| compound | system | method | remark | result |
|---|---|---|---|---|
| N_Ti in γ-TiAl(110) (Al termination, site depth 4.2 Å) | N ends up off the lattice site after optimization, indexed with 4 atoms per unit cell | r2SCAN+rVV10 on rescaled rev-vdW-DF2 geometries | the same calculation in rev-vdW-DF2 missed its lab check on pure metals; the slab may have a lower magnetic state | ΔE_sub (N from NH3(g) − 3/2 H2(g), Ti to Ti(s)) 0.59 eV |
| Mg in place of one Cu atom in the top plane of the Cu(111) surface | - | RPBE on rescaled rev-vdW-DF2 geometries | the same calculation in rev-vdW-DF2 missed its lab check on pure metals | E_f(Mg_Cu) with respect to solid Mg and Cu -0.45 eV; segregation energy relative to the equivalent site 4.1 Å below the surface (negative if this site is favored) -0.36 eV |
| Ru in place of one Si atom 4.5 Å below the Si-terminated CoSi2(111) surface | - | RPBE on rescaled rev-vdW-DF2 geometries | the same calculation in rev-vdW-DF2 missed its lab check on pure metals; the thin clean slab is slightly more stable with its upper planes slid | E_f(Ru_Si) with respect to solid Ru and Si 0.30 eV; segregation energy relative to the equivalent site 6.1 Å below the surface (negative if this site is favored) -0.02 eV |
| Rh(110) with one Rh atom 4.0 Å below the surface replaced by I | - | rev-vdW-DF2 | this method missed its lab check on pure metals | reaction energy for substituting I for Rh, consuming HI(g) and yielding ½ H2(g) and Rh(s) 2.10 eV; segregation energy relative to the equivalent site 5.2 Å below the surface (negative if this site is favored) -0.11 eV |